First-principles data

Formula & Symmetry & Method & Remark & Energy of mixing from MgScPd6 and MgScPt6 in the P4/mmm structure [meV/atom] \\
\hline
PtPd5ScMg & I2_12_12_1 & MS1 & doubtful: it includes the strain energy of another functional's geometry & -2.065 \\